Simulation summary

DD-RSH-CAM gives a substitutional La impurity at the Ge site (LaGe) in Ge4Se3S [P-1, no. 2] (site multiplicity 2, Wyckoff letter i, coordinates 0.24, 0.87, 0.38) (remark: further charges may be stable) a charge-state transition level (+1/0) referenced to the VBM of 1.44 eV and a charge-state transition level (+1/0) under the CBM of 0.01 eV.
DD-RSH-CAM predicts that a substitutional As impurity at the Ge site (AsGe) in KGeH3 [P2_1/m, no. 11] has a charge-state transition level (+1/-1) referenced to the VBM of 2.76 eV and a charge-state transition level (+1/-1) under the CBM of 1.36 eV.
r2SCAN gives a (11-22)-oriented Al2(SeO3)3 surface [P6_3/m, no. 176] (terminated by O (out of SeO), with 2 O (out of 3 O), SeO, 2 Al (out of Al2SeO), SeO (out of Al2SeO), O (out of 3 O), Se (out of SeO) and 3 O beneath) an occupied surface-state energy relative to the VBM of 0.44 eV and a mean of the two principal surface stresses (tension positive) of 0.5 N/m.
r2SCAN gives the (02-21) surface of Sr3CaRhO6 [R-3c] (ending in O over O, SrCaO (out of SrCaO2) and O, from the bulk band edges) an E_vac − E_VBM of 4.3 eV.
r2SCAN gives the (010) surface of Au3SnP7 [P21/m] (ending in Au over 2 P, from the bulk band edges) a conduction band minimum below the vacuum level of 5.2 eV.
r2SCAN predicts that a (110)-oriented Sn6SiO8 surface [F-43m, no. 216] (terminated by 2 Sn, with O beneath, from the bulk band edges) has an E_vac − E_VBM of 5.1 eV.
r2SCAN predicts that a (001)-oriented CoGeTe surface [Pbca, no. 61] (Te-terminated, with Co beneath) has a mean of the two principal surface stresses (tension positive) of 1.5 N/m.
r²SCAN+rVV10 predicts that a statistically disordered mixed crystal of La0.5Sn0.5Te [Fm-3m, no. 225] (remark: The cell didn't keep the structure that is given, since its atoms moved up to 2.1 Å from their sites and it was strained by 4%, so its values are those of a distorted form) has an atomic volume of 35 Å³/atom.
r2SCAN predicts that the (110) surface of Ba2Pt3O8 (barium platinum oxide) [C2/m, no. 12] (O-terminated, with O and Ba beneath) has a displacement of surface oxygen atoms away from the middle of the slab of -0.36 Å.
RPA+ on r²SCAN's orbitals predicts that Pt hopping between interstitial positions in corundum Al2O3 (neutral) (remark: r2SCAN's barrier changed by +0.32 eV from the smaller supercell to the larger, so it may not be converged in the cell's size; this method missed its lab check) has a three-dimensional diffusion barrier of 1.25 eV.
r2SCAN predicts that CoN (cobalt nitride) [F-43m, no. 216] has a magnetic moment of 0.0 μ_B/atom.
HSE06 gives the (100) surface of ZnGaAlO4 (zinc gallium aluminum oxide) [Imma, no. 74] (terminated by half a layer of O, with half a layer of Al, half a layer of O and ZnGaO2 beneath, from the bulk band edges) an E_vac − E_VBM of 8.5 eV.